[DFT (r2SCAN)] tetragonal LaIr2GaSn in P4/nmm, #129: La 5d orbital occupancy per atom = 2.0, occupied La 5d band centre relative to E_F = -2.77 eV, La 4f orbital occupancy per atom = 0.2, occupied La 4f band centre relative to E_F = -1.85 eV, Ir 5d orbital occupancy per atom = 8.1, occupied Ir 5d band centre relative to E_F = -2.62 eV
[r²SCAN+rVV10] trigonal PbEu2S3 in P-3m1, #164: S 3p orbital occupancy per atom = 4.6, occupied S 3p band centre relative to E_F = -4.04 eV
[DFT (r2SCAN)] tetragonal KYC8O8 in P4/mcc, #124: O 2p orbital occupancy per atom = 4.7, centre of gravity of the occupied O 2p states with respect to the top of the valence band = -4.60 eV
[DFT (r2SCAN)] Zn3Al4 in C2/m: Zn 3d orbital occupancy per atom = 9.9, occupied Zn 3d band centre relative to E_F = -7.93 eV, Al 3p orbital occupancy per atom = 2.5, occupied Al 3p band centre relative to E_F = -4.42 eV
[r²SCAN+rVV10] tetragonal Ca2MgZnBi4 in I-4m2, #119: Zn 3d orbital occupancy per atom = 10, occupied Zn 3d band centre relative to E_F = -7.78 eV, Bi 6s orbital occupancy per atom = 1.9, occupied Bi 6s band centre relative to E_F = -11.00 eV, Bi 6p orbital occupancy per atom = 4.2, occupied Bi 6p band centre relative to E_F = -2.53 eV
[DFT (r2SCAN)] orthorhombic La3Pd3Al in Cmcm, #63: Al 3p orbital occupancy per atom = 2.1, occupied Al 3p band centre relative to E_F = -2.16 eV
[DFT (r2SCAN)] cubic PdCu4Ag in F-43m, #216: Pd 4d orbital occupancy per atom = 9.5, occupied Pd 4d band centre relative to E_F = -2.46 eV, Cu 3d orbital occupancy per atom = 9.8, occupied Cu 3d band centre relative to E_F = -2.82 eV, Ag 4d orbital occupancy per atom = 9.8, occupied Ag 4d band centre relative to E_F = -4.74 eV
[DFT (r2SCAN)] orthorhombic LaPd2Au3 in Imm2, #44: Au 5d orbital occupancy per atom = 9.7, occupied Au 5d band centre relative to E_F = -4.56 eV
[DFT (r2SCAN)] tetragonal CaNiRhAs2 in I-4m2, #119: Ni 3d orbital occupancy per atom = 8.9, occupied Ni 3d band centre relative to E_F = -2.02 eV, Rh 4d orbital occupancy per atom = 8.5, occupied Rh 4d band centre relative to E_F = -3.06 eV, As 4s orbital occupancy per atom = 1.7, occupied As 4s band centre relative to E_F = -12.17 eV
[DFT (r2SCAN)] tetragonal Zr2Rh2Au in P4/mbm, #127: Zr 4d orbital occupancy per atom = 2.9, occupied Zr 4d band centre relative to E_F = -2.75 eV, Rh 4d orbital occupancy per atom = 8.3, occupied Rh 4d band centre relative to E_F = -2.91 eV, Au 5d orbital occupancy per atom = 9.6, occupied Au 5d band centre relative to E_F = -4.75 eV
[DFT (r2SCAN)] hexagonal Ti4GeN3 in P63/mmc, #194: Ti 3d orbital occupancy per atom = 2.6, occupied Ti 3d band centre relative to E_F = -3.53 eV, Ge 4s orbital occupancy per atom = 1.5, occupied Ge 4s band centre relative to E_F = -9.23 eV, Ge 4p orbital occupancy per atom = 2.9, occupied Ge 4p band centre relative to E_F = -3.86 eV
[r²SCAN+rVV10] monoclinic Sr2AcPaAs4 in P2/m, #10: As 4s orbital occupancy per atom = 1.6, centre of gravity of the occupied As 4s states with respect to the top of the valence band = -9.58 eV, As 4p orbital occupancy per atom = 4.1, centre of gravity of the occupied As 4p states with respect to the top of the valence band = -1.58 eV
[r²SCAN+rVV10] FrKSe5 in Cm: K 3p orbital occupancy per atom = 6.0, centre of gravity of the occupied K 3p states with respect to the top of the valence band = -13.78 eV, Se 4p orbital occupancy per atom = 4.4, centre of gravity of the occupied Se 4p states with respect to the top of the valence band = -2.70 eV
[DFT (r2SCAN)] monoclinic LaRuO4F in C2/m, #12: La 5d orbital occupancy per atom = 1.0, centre of gravity of the occupied La 5d states with respect to the top of the valence band = -4.52 eV, La 4f orbital occupancy per atom = 0.2, centre of gravity of the occupied La 4f states with respect to the top of the valence band = -3.54 eV, Ru 4d orbital occupancy per atom = 5.4, centre of gravity of the occupied Ru 4d states with respect to the top of the valence band = -5.75 eV
[DFT (r2SCAN)] triclinic Bi14MoO24 in P1, #1: O 2p orbital occupancy per atom = 5.0, centre of gravity of the occupied O 2p states with respect to the top of the valence band = -2.35 eV
[r²SCAN+U] rhombohedral Fe(H2PO4)3 in R-3c, #167: O 2p orbital occupancy per atom = 5.0, centre of gravity of the occupied O 2p states with respect to the top of the valence band = -2.85 eV